* C dopant occupying Si site 3 in plane 2 of an amorphous Ti0.62Si0.38 contact to Si (1 Ti and 4 Si nearest neighbors, sample 1): r²SCAN (our DFT code, unrelaxed) E_seg (bulk → site) 0.0758 eV, shift in the Schottky barrier for electrons 0.0127 eV
* C for Si in the film (site 2, with 2 Ti, 1 Ge and 2 Si as neighbours) at a contact of amorphous Ti0.33(Si,Ge)0.67 on Si0.5Ge0.5, sample 2: HSE06 + SOC E_seg (bulk → site) -0.586 eV, shift in the Schottky barrier for electrons -0.104 eV
* O* on Rh_ML/Pt(111) after O2 exposure (3 L, T = 350 K): kinetic Monte Carlo on r²SCAN (our DFT code) O coverage 0.089 ML
* oxygen on W(110), after 1000 L of O2 at 250 K: kinetic Monte Carlo on the mean of r²SCAN and BEEF-vdW O coverage 1 ML
* O2 on Pt(111), with oxygen at 3/8 ML, away from the pair: HSE06 (VASP) activation energy for O2 dissociation 1.2 eV, O2 dissociative adsorption energy E_ads -0.183 eV, surface work function (WF) before interaction with the incident O2 6.25 eV
* site-to-site hopping of nitrogen along the Si⁰–Si²⁺–O linkage at the SiO2/Si(111) boundary (model A, entry 8, Si–Si bond of 2.41 Å, Si–O–Si bond angle of 130°): HSE06 (CP2K, on a learned potential's structure) formation energy E_f relative to the atom in bulk crystalline Si -1.15 eV, energy change ΔE of the diffusion jump 4.03 eV
* O hopping along Si⁴⁺-O-Si⁴⁺ in amorphous SiO2 with an oxygen vacancy (across 40: Si-O-Si 150°): PET-MAD (a learned potential) energy change ΔE of the diffusion jump 0.000183 eV, migration barrier E_m 0.653 eV
* As substituting for Si in atomic plane 1 of the interface between amorphous Ti0.50(Si,Ge)0.50 and Si0.5Ge0.5 (site 1, coordinated by 3 Ge and 1 Si, sample 15): PET-MAD (a learned potential, unrelaxed) E_seg (bulk → site) -0.367 eV
* (11-23) GB in Ru (configuration 2) with interstitial S at site 1: PET-MAD (a learned potential, grain ang: 18, relaxed ang: 13) grain boundary segregation energy per defect -2.26 eV, GB expansion e_GB 0.569 Å
* As-for-Si substitution at plane 3, site 1 (4-fold coordinated by Si) in a-Ti0.33Si0.67-on-Si contact sample 3: HSE06 + SOC E_seg (bulk → site) -0.616 eV, shift in the Schottky barrier for electrons -0.781 eV
* In dopant occupying Si site 4 in plane 3 of an amorphous Ti0.50Si0.50 contact to Si (1 Ti and 4 Si nearest neighbors, sample 23): HSE06 + SOC E_seg (bulk → site) -1.05 eV, shift in the Schottky barrier for electrons 0.312 eV
* Σ19(116) Cu GB with V_Cu at the large-volume site: PET-MAD (a learned potential, grain ang: 20, relaxed ang: 16) grain boundary segregation energy per defect -0.0823 eV, grain boundary energy per unit area 1.23 J/m2, GB expansion e_GB 0.498 Å
* S diffusing along the O-Si(IV)-O linkage in vitreous SiO2 (model A, around site 144, Si-O-Si bridging angles 174° and 131°): PET-MAD (a learned potential) energy change ΔE of the diffusion jump -2.59 eV, migration barrier E_m 0 eV
* atomic oxygen on a -3% strained Ac(111) surface: PET-MAD (a learned potential) ΔE_ads(O, θ = 1/4 ML) -6.37 eV, ΔE_ads(O, 1/4 → 1/2 ML) -6.24 eV, adsorption energy E_ads of the O added between 1/2 and 1 ML -6.16 eV, perpendicular O vibrational frequency at 1/4 ML 308 cm^-1
* a Σ17(410) grain boundary in Mo with B in hole 1: PET-MAD (a learned potential) grain boundary segregation energy per defect -3.33 eV, grain boundary energy per unit area 0.549 J/m2, GB expansion e_GB 0.275 Å
* Si hopping along O-Si⁴⁺-O in amorphous SiO2, model G (around 77: Si-O-Si 133° and 142°): HSE energy change ΔE of the diffusion jump 0.300 eV, migration barrier E_m 1.61 eV
* O hopping along Si²⁺-CH2(for O)-Si⁴⁺ at a thick Si(001)/SiO2 interface, model F (across 28: Si-O-Si 167°): PET-MAD (a learned potential) energy change ΔE of the diffusion jump -0.160 eV, migration barrier E_m 1.98 eV
* Σ27(115) grain boundary in Rh with Cl in hole 1 and O in hole 3 and Si for its tight atom, in a 7-fold cell: PET-MAD (a learned potential) grain boundary segregation energy per defect -1.03 eV, grain boundary energy per unit area 0.881 J/m2, GB expansion e_GB 0.543 Å
* O2 on an adsorbate-free rhodium monolayer supported on the niobium (110) surface: PET-MAD (a learned potential) activation energy for O2 dissociation 0.00 eV, O2 dissociative adsorption energy E_ads -6.23 eV
* vacancy-containing (21-30) GB in Ru (tight site vacant): LDA (CP2K, on a learned potential's structure) specific grain boundary resistance 0.6071 fΩ m²
* Ru (11-24) grain boundary with C at interstitial site 3: r²SCAN (our DFT code, on a learned potential's structure, mesh ang: 32) grain boundary segregation energy per defect -0.328 eV
* B-for-Si substitution at plane 5, site 4 (4-fold coordinated by Si) in a-Ti0.50Si0.50-on-Si contact sample 1: a tunnelling model on HSE06 + SOC decimal logarithm of the specific contact resistivity in ohm cm² -9.20
* O/Mg/Pt/Mg(0001) at -4.5% strain: PET-MAD (a learned potential) ΔE_ads(O, θ = 1/4 ML) -5.43 eV, ΔE_ads(O, 1/4 → 1/2 ML) -5.28 eV, adsorption energy E_ads of the O added between 1/2 and 1 ML -4.26 eV, perpendicular O vibrational frequency at 1/4 ML 367 cm^-1
* Si⁰–Si³⁺–CH2 diffusion pathway of palladium, with the CH2 group in place of oxygen, for entry 45 (2.36 Å Si–Si bond, 141° Si–O–Si angle) in model A of the Si(111)–SiO2 interface: HSE06 (CP2K, on relaxed structures) energy change ΔE of the diffusion jump 1.21 eV, migration barrier E_m 1.29 eV